Relaxed structures from a DFT study of the Ga vacancy at the Ga core of the 30° Shockley partial in GaP (F-43m)

They can include metastable forms and reference structures, such as a clean host or a free molecule. Learned potentials proposed many of the starting structures, and made any amorphous part.

The defect in the dipole's cell (Ga287P288, charge +1, net moment 2 μB), relaxed in r2SCAN:
575
Lattice="20.6184 -18.908 0.9328 19.5518 18.908 -0.8187 0 0 15.4207" pbc="T T T"
P 12.013 9.047 -0.341
Ga 27.626 9.816 -0.27
P 16.532 5.899 -0.171
Ga 25.44 6.674 -0.187
P 18.737 9.037 -0.156
P 25.411 9.029 -0.197
Ga 14.256 9.829 -0.224
P 14.28 12.199 -0.205
P 21.073 2.744 -0.054
Ga 16.597 3.542 -0.104
Ga 23.289 3.531 -0.077
P 23.224 5.889 -0.135
Ga 18.763 6.678 -0.139
Ga 20.965 9.817 -0.15
P 20.966 12.177 -0.121
Ga 16.523 12.976 -0.131
Ga 23.188 12.959 -0.146
P 16.581 15.34 -0.051
P 23.209 15.319 -0.077
Ga 18.825 16.135 -0.025
P 12.472 -0.444 0.143
P 18.978 -0.397 0.075
Ga 14.628 0.397 0.058
Ga 21.195 0.387 0.064
Ga 25.853 -2.734 0.25
Ga 12.494 -2.81 0.279
P 28.17 -6.667 0.393
P 30.422 -3.442 0.398
Ga 10.317 -6.063 0.45
Ga 30.404 -5.833 0.487
P 10.347 -3.748 0.456
P 8.072 -6.749 0.572
Ga 5.862 -2.793 0.685
Ga 32.674 -2.662 0.777
P 5.903 -0.415 0.821
Ga 3.754 0.423 0.923
P 39.618 -0.403 1.058
P 32.818 -0.295 1.117
Ga 37.411 0.402 1.113
P 4.057 2.772 1.151
Ga 6.329 3.541 1.218
P 6.384 5.904 1.319
Ga 33.134 3.564 1.404
P 33.191 5.925 1.463
Ga 8.639 6.66 1.502
P 9.212 -0.604 1.615
P 30.987 2.641 1.594
P 10.986 2.696 1.627
Ga 28.773 6.701 1.618
P 28.751 9.052 1.637
Ga 10.893 9.858 1.562
Ga 13.213 3.53 1.737
P 13.161 5.893 1.662
P 26.562 5.903 1.733
Ga 15.398 6.681 1.741
P 15.383 9.045 1.715
Ga 24.299 9.812 1.738
P 17.725 2.749 1.847
Ga 26.613 3.545 1.78
P 19.883 5.891 1.797
Ga 22.106 6.673 1.789
P 22.078 9.031 1.774
Ga 17.62 9.823 1.768
P 17.633 12.186 1.796
P 24.294 12.168 1.763
Ga 19.865 12.97 1.816
P 24.41 2.747 1.855
Ga 19.948 3.533 1.859
P 19.914 15.332 1.892
Ga 22.142 16.13 1.878
P 15.654 -0.4 2.038
P 22.348 -0.4 1.993
P 29.14 -0.269 2
Ga 11.304 0.372 1.996
Ga 17.865 0.394 1.999
Ga 24.567 0.39 1.964
P 18.01 -16.138 2.109
Ga 20.236 -15.339 2.081
P 20.242 -3.541 2.114
Ga 15.78 -2.759 2.136
Ga 22.468 -2.757 2.12
P 20.299 -12.978 2.16
Ga 15.86 -12.196 2.211
Ga 22.532 -12.191 2.173
P 15.864 -9.836 2.241
P 22.558 -9.825 2.203
Ga 18.088 -9.047 2.201
Ga 24.796 -9.041 2.249
P 18.069 -6.687 2.188
P 24.797 -6.669 2.226
Ga 20.295 -5.901 2.175
P 13.575 -3.564 2.223
P 27.021 -3.492 2.212
Ga 13.614 -5.924 2.262
Ga 27.04 -5.873 2.296
Ga 9.19 -2.893 2.307
Ga 29.271 -2.632 2.267
P 29.279 -9.865 2.396
Ga 11.42 -9.081 2.368
P 11.406 -6.731 2.397
P 31.527 -6.665 2.446
Ga 6.958 -5.966 2.51
Ga 33.772 -5.893 2.635
P 6.974 -3.613 2.559
Ga 7.211 0.389 2.628
P 33.813 -3.513 2.704
Ga 36.079 -2.759 2.807
P 2.724 -0.408 2.855
Ga 0.526 0.406 2.906
P 36.224 -0.39 2.999
Ga 34.012 0.454 3.027
P 7.498 2.708 3.133
P 34.243 2.795 3.312
Ga 32.098 6.704 3.409
Ga 9.779 3.443 3.479
Ga 29.898 3.57 3.466
P 9.774 5.834 3.461
P 29.883 5.927 3.526
P 12.013 9.045 3.515
Ga 12.012 6.663 3.564
Ga 14.253 9.836 3.627
Ga 27.635 9.826 3.575
P 14.269 12.212 3.644
P 14.351 2.742 3.707
P 27.71 2.774 3.723
P 16.527 5.892 3.684
P 23.228 5.892 3.716
Ga 18.76 6.674 3.717
Ga 25.443 6.683 3.662
P 18.739 9.036 3.697
P 25.417 9.039 3.655
Ga 20.968 9.819 3.705
P 20.978 12.182 3.732
Ga 16.515 12.979 3.72
Ga 23.203 12.969 3.707
Ga 27.859 0.42 3.823
P 21.076 2.746 3.796
Ga 16.588 3.531 3.754
Ga 23.287 3.535 3.772
P 16.564 15.344 3.798
P 23.255 15.334 3.774
Ga 18.806 16.134 3.827
P 19.01 -0.401 3.918
P 25.66 -0.4 3.93
Ga 14.476 0.391 3.936
Ga 21.217 0.39 3.903
P 21.331 -16.136 4.003
Ga 23.572 -15.34 4.018
Ga 19.118 -2.758 4.031
P 12.232 -0.419 4.04
Ga 16.914 -15.334 4.051
P 16.962 -12.976 4.127
P 23.64 -12.979 4.104
Ga 19.187 -12.188 4.094
P 19.202 -9.827 4.126
Ga 21.432 -9.044 4.127
P 21.418 -6.682 4.111
Ga 16.954 -5.908 4.117
Ga 23.651 -5.903 4.138
P 16.904 -3.549 4.059
P 23.604 -3.541 4.07
Ga 12.441 -2.773 4.138
Ga 25.838 -2.753 4.103
Ga 25.883 -12.201 4.17
P 25.915 -9.833 4.19
Ga 14.758 -9.058 4.18
P 14.739 -6.703 4.173
P 12.544 -9.86 4.261
Ga 28.158 -9.051 4.297
P 28.169 -6.67 4.252
Ga 10.262 -5.906 4.313
Ga 30.408 -5.852 4.344
P 10.223 -3.514 4.325
P 30.427 -3.46 4.262
P 8.064 -6.727 4.424
Ga 5.935 -2.793 4.534
Ga 32.695 -2.756 4.649
P 6.182 -0.425 4.63
Ga 3.935 0.396 4.744
P 39.544 -0.402 4.907
P 32.943 -0.392 4.979
Ga 37.337 0.41 4.959
P 4.088 2.759 4.996
Ga 6.347 3.529 5.058
P 6.393 5.897 5.163
Ga 33.204 3.626 5.274
P 33.203 5.965 5.331
Ga 30.951 0.634 5.412
Ga 8.643 6.659 5.351
Ga 10.893 9.855 5.418
P 10.944 2.671 5.507
P 30.975 2.916 5.461
P 13.15 5.876 5.521
Ga 28.763 6.703 5.47
P 28.749 9.053 5.481
Ga 13.194 3.507 5.602
Ga 26.591 3.558 5.64
P 26.553 5.91 5.587
Ga 15.391 6.672 5.594
Ga 22.108 6.671 5.643
P 15.379 9.04 5.565
P 22.077 9.029 5.629
Ga 17.617 9.82 5.619
Ga 24.298 9.807 5.593
P 17.633 12.185 5.643
P 24.289 12.163 5.624
P 17.73 2.748 5.699
P 24.394 2.749 5.71
Ga 19.952 3.532 5.712
P 19.885 5.89 5.651
Ga 19.866 12.971 5.664
P 19.918 15.334 5.733
Ga 22.147 16.135 5.715
P 15.675 -0.405 5.835
P 28.958 -0.392 5.839
Ga 17.88 0.393 5.82
Ga 24.516 0.394 5.832
Ga 20.223 -15.339 5.937
P 22.314 -0.405 5.852
P 17.992 -16.137 5.967
P 20.289 -12.979 6.015
Ga 22.522 -12.19 6.029
P 18.068 -6.683 6.048
Ga 20.292 -5.902 6.033
P 13.578 -3.569 6.044
P 20.236 -3.543 5.974
Ga 15.782 -2.763 5.975
Ga 22.459 -2.761 5.978
Ga 11.178 0.363 6.046
Ga 15.871 -12.175 6.072
P 15.869 -9.822 6.102
P 22.549 -9.829 6.058
Ga 24.786 -9.05 6.107
Ga 18.091 -9.041 6.06
P 24.782 -6.685 6.083
Ga 13.618 -5.928 6.101
P 26.988 -3.531 6.073
Ga 29.234 -2.745 6.138
P 29.279 -9.867 6.249
Ga 11.42 -9.086 6.188
P 11.409 -6.737 6.187
Ga 27.02 -5.899 6.156
P 31.528 -6.67 6.308
Ga 6.952 -5.977 6.376
Ga 9.159 -2.891 6.375
Ga 33.776 -5.906 6.505
P 6.951 -3.629 6.452
P 33.816 -3.535 6.591
P 2.748 -0.4 6.638
Ga 36.081 -2.768 6.671
Ga 0.54 0.406 6.703
Ga 7.082 0.406 6.681
P 36.23 -0.399 6.882
Ga 34.032 0.439 7.002
P 7.461 2.735 7.01
P 9.156 -0.598 7.061
P 34.234 2.794 7.186
Ga 9.756 3.462 7.348
P 9.765 5.846 7.319
Ga 32.09 6.737 7.281
Ga 29.855 3.633 7.433
P 29.868 5.972 7.395
Ga 12.009 6.664 7.42
P 12.014 9.043 7.37
Ga 27.626 9.814 7.427
P 16.532 5.9 7.538
Ga 25.438 6.677 7.525
P 25.411 9.031 7.512
Ga 14.257 9.826 7.483
P 14.282 12.195 7.501
P 14.375 2.742 7.56
P 27.69 2.778 7.57
Ga 16.599 3.542 7.606
Ga 23.283 3.532 7.636
P 23.223 5.889 7.574
Ga 18.764 6.677 7.571
P 18.737 9.037 7.552
Ga 20.965 9.817 7.56
P 20.966 12.177 7.587
Ga 16.525 12.973 7.574
Ga 23.188 12.959 7.563
P 16.585 15.335 7.648
P 23.209 15.319 7.631
Ga 27.805 0.43 7.728
P 21.07 2.743 7.655
Ga 18.828 16.134 7.678
P 21.336 -16.138 7.846
P 18.974 -0.398 7.781
P 25.624 -0.403 7.771
Ga 14.631 0.397 7.769
Ga 21.189 0.387 7.768
Ga 16.908 -15.336 7.915
Ga 23.578 -15.345 7.859
P 23.642 -12.984 7.95
P 16.888 -3.541 7.917
P 23.592 -3.548 7.925
Ga 19.106 -2.755 7.888
P 12.474 -0.443 7.854
P 16.961 -12.977 7.986
Ga 19.185 -12.191 7.953
Ga 25.887 -12.213 8.018
P 19.202 -9.831 7.982
P 25.915 -9.843 8.044
Ga 14.75 -9.044 8.039
Ga 21.429 -9.048 7.984
P 14.726 -6.688 8.032
P 21.414 -6.688 7.967
Ga 16.945 -5.901 7.974
Ga 23.645 -5.908 7.995
Ga 12.496 -2.81 7.988
Ga 25.82 -2.758 7.965
P 12.528 -9.819 8.121
P 28.165 -6.679 8.109
P 30.426 -3.467 8.13
Ga 28.157 -9.058 8.153
Ga 10.318 -6.063 8.158
Ga 30.406 -5.856 8.205
P 10.348 -3.748 8.165
P 8.074 -6.75 8.275
Ga 5.863 -2.795 8.395
Ga 32.694 -2.704 8.522
P 5.902 -0.416 8.527
Ga 3.752 0.422 8.628
P 39.621 -0.403 8.747
Ga 37.417 0.403 8.797
P 32.848 -0.35 8.894
P 4.057 2.77 8.86
Ga 6.328 3.54 8.928
P 6.383 5.902 9.03
Ga 33.16 3.615 9.148
P 33.201 5.959 9.184
Ga 8.638 6.658 9.213
P 9.212 -0.605 9.325
P 10.986 2.695 9.338
P 30.951 2.89 9.328
Ga 28.752 6.739 9.337
P 28.744 9.079 9.345
Ga 10.893 9.853 9.275
Ga 13.214 3.53 9.448
P 13.161 5.892 9.373
P 26.556 5.907 9.447
P 15.383 9.044 9.425
Ga 24.3 9.812 9.45
Ga 26.603 3.549 9.52
P 19.885 5.891 9.508
Ga 15.399 6.68 9.451
Ga 22.108 6.673 9.502
P 22.079 9.031 9.485
Ga 17.62 9.823 9.477
P 17.633 12.185 9.505
P 24.294 12.169 9.474
Ga 19.865 12.971 9.525
P 28.88 -0.394 9.644
P 17.727 2.749 9.559
P 24.401 2.748 9.57
Ga 19.95 3.532 9.573
P 19.914 15.333 9.6
Ga 22.142 16.13 9.586
P 22.317 -0.405 9.708
Ga 11.304 0.371 9.707
Ga 17.872 0.394 9.713
Ga 24.519 0.391 9.693
P 18.008 -16.14 9.816
Ga 20.234 -15.342 9.789
P 20.234 -3.544 9.825
Ga 15.783 -2.757 9.847
Ga 22.456 -2.762 9.834
P 15.659 -0.398 9.75
P 20.295 -12.982 9.869
Ga 15.866 -12.176 9.928
Ga 22.528 -12.198 9.883
P 22.549 -9.836 9.914
Ga 18.09 -9.041 9.913
P 18.068 -6.684 9.899
P 24.776 -6.693 9.937
Ga 20.291 -5.902 9.887
P 13.576 -3.56 9.934
P 26.97 -3.542 9.927
P 15.869 -9.822 9.953
Ga 24.785 -9.056 9.96
Ga 13.615 -5.919 9.974
Ga 27.012 -5.905 10.01
Ga 9.19 -2.894 10.017
Ga 29.198 -2.719 9.976
Ga 30.935 0.631 9.956
P 29.278 -9.869 10.107
Ga 11.421 -9.072 10.082
P 11.407 -6.724 10.108
P 31.533 -6.674 10.162
Ga 6.96 -5.97 10.219
P 6.975 -3.616 10.269
Ga 7.208 0.387 10.338
Ga 33.784 -5.913 10.353
P 33.839 -3.549 10.426
Ga 36.103 -2.776 10.519
P 2.725 -0.409 10.56
Ga 0.527 0.406 10.607
P 36.332 -0.416 10.709
Ga 34.145 0.373 10.792
P 7.497 2.707 10.844
P 34.251 2.758 11.02
Ga 32.099 6.726 11.135
Ga 9.778 3.442 11.19
P 9.773 5.833 11.173
P 12.014 9.043 11.228
Ga 29.887 3.698 11.275
P 29.862 6.018 11.255
Ga 12.012 6.662 11.276
Ga 14.255 9.829 11.342
Ga 27.634 9.829 11.296
P 14.352 2.742 11.418
P 27.731 2.759 11.429
P 16.527 5.892 11.395
P 23.23 5.892 11.43
Ga 18.76 6.675 11.428
Ga 25.445 6.685 11.381
P 18.739 9.037 11.408
P 25.417 9.041 11.369
Ga 20.968 9.82 11.416
P 14.275 12.199 11.363
P 20.977 12.183 11.443
Ga 16.519 12.972 11.435
Ga 23.203 12.97 11.418
P 21.078 2.746 11.512
Ga 16.589 3.532 11.466
Ga 23.291 3.534 11.494
P 16.574 15.333 11.516
P 23.253 15.335 11.485
Ga 18.813 16.131 11.541
P 19.014 -0.399 11.638
P 25.616 -0.405 11.647
Ga 14.479 0.392 11.647
Ga 21.223 0.39 11.632
Ga 27.809 0.38 11.594
P 21.331 -16.137 11.71
Ga 23.571 -15.341 11.727
Ga 19.12 -2.756 11.746
Ga 16.906 -15.341 11.762
P 16.964 -12.979 11.836
P 23.64 -12.981 11.814
Ga 19.187 -12.191 11.806
P 19.201 -9.83 11.837
Ga 21.429 -9.047 11.838
P 21.412 -6.687 11.823
Ga 16.957 -5.903 11.829
P 16.906 -3.546 11.772
P 23.59 -3.549 11.783
Ga 12.442 -2.772 11.849
Ga 25.817 -2.757 11.822
P 12.234 -0.418 11.751
Ga 25.883 -12.202 11.88
P 25.915 -9.834 11.901
Ga 14.762 -9.047 11.893
P 14.742 -6.694 11.886
Ga 23.643 -5.908 11.85
P 12.549 -9.842 11.976
Ga 28.159 -9.049 12.008
P 28.171 -6.669 11.96
Ga 10.262 -5.903 12.025
P 10.223 -3.512 12.036
P 30.44 -3.446 11.961
P 8.064 -6.725 12.139
Ga 30.411 -5.836 12.05
Ga 5.934 -2.795 12.244
P 6.178 -0.426 12.341
Ga 32.734 -2.733 12.355
Ga 31.025 0.622 12.445
Ga 3.93 0.396 12.456
P 39.58 -0.408 12.625
P 33.08 -0.414 12.736
Ga 37.387 0.406 12.679
P 4.087 2.759 12.707
Ga 6.345 3.529 12.769
P 6.394 5.898 12.874
Ga 33.193 3.609 12.976
P 33.214 5.956 13.037
P 30.999 2.866 13.142
Ga 8.643 6.661 13.061
Ga 10.892 9.863 13.128
P 10.943 2.671 13.217
P 13.149 5.876 13.232
Ga 28.762 6.718 13.215
P 28.748 9.065 13.212
Ga 13.193 3.506 13.312
Ga 26.616 3.546 13.346
P 26.559 5.905 13.301
Ga 15.391 6.671 13.307
P 15.38 9.038 13.28
P 22.077 9.03 13.341
Ga 17.618 9.82 13.333
Ga 24.298 9.808 13.306
P 24.288 12.164 13.335
P 17.73 2.749 13.411
P 24.411 2.748 13.427
Ga 19.952 3.533 13.425
P 19.885 5.891 13.363
Ga 22.108 6.672 13.355
P 17.634 12.183 13.36
Ga 19.867 12.97 13.378
P 19.918 15.333 13.45
Ga 22.147 16.136 13.43
P 15.676 -0.404 13.548
P 29.093 -0.332 13.486
Ga 17.881 0.394 13.535
Ga 20.226 -15.338 13.647
P 22.337 -0.4 13.585
Ga 24.552 0.393 13.578
P 18 -16.137 13.673
P 20.294 -12.978 13.726
Ga 22.525 -12.188 13.74
Ga 20.295 -5.899 13.746
P 20.24 -3.54 13.688
Ga 15.783 -2.762 13.687
Ga 22.465 -2.757 13.695
Ga 15.873 -12.174 13.779
P 15.873 -9.82 13.812
P 22.552 -9.826 13.769
Ga 18.094 -9.039 13.77
Ga 24.789 -9.045 13.816
P 18.071 -6.681 13.76
P 24.788 -6.679 13.791
Ga 13.619 -5.925 13.814
P 13.578 -3.567 13.756
P 27.002 -3.516 13.774
Ga 29.238 -2.674 13.811
Ga 11.177 0.363 13.756
Ga 11.42 -9.08 13.904
P 11.409 -6.732 13.9
Ga 27.026 -5.884 13.86
P 29.28 -9.864 13.96
P 31.528 -6.662 14.016
Ga 6.952 -5.977 14.091
Ga 9.158 -2.89 14.086
Ga 33.776 -5.905 14.219
P 6.95 -3.629 14.165
P 33.825 -3.537 14.302
Ga 36.088 -2.767 14.385
P 2.751 -0.4 14.358
Ga 0.545 0.406 14.429
Ga 7.08 0.406 14.392
P 36.294 -0.406 14.603
Ga 34.091 0.408 14.709
P 7.46 2.735 14.72
P 9.155 -0.598 14.771
P 34.253 2.776 14.879
P 9.765 5.847 15.03
Ga 32.093 6.725 14.982
Ga 9.755 3.463 15.059
Ga 29.939 3.546 15.141
P 29.892 5.918 15.11
Ga 12.008 6.667 15.13
P 14.373 2.742 15.271
P 27.731 2.779 15.274
Ga 28.003 0.442 15.441
P 25.753 -0.379 15.498
P 21.337 -16.137 15.559
Ga 16.911 -15.338 15.622
Ga 23.579 -15.343 15.572
P 16.89 -3.542 15.629
P 23.618 -3.531 15.636
Ga 19.107 -2.754 15.6
P 16.967 -12.978 15.692
P 23.644 -12.981 15.661
Ga 19.19 -12.188 15.663
Ga 25.889 -12.209 15.729
P 19.207 -9.827 15.693
Ga 14.751 -9.049 15.748
Ga 21.436 -9.041 15.695
P 14.726 -6.691 15.743
P 21.426 -6.679 15.678
Ga 16.946 -5.902 15.685
Ga 23.659 -5.894 15.704
P 12.53 -9.828 15.831
P 25.918 -9.837 15.753
Ga 28.159 -9.049 15.862
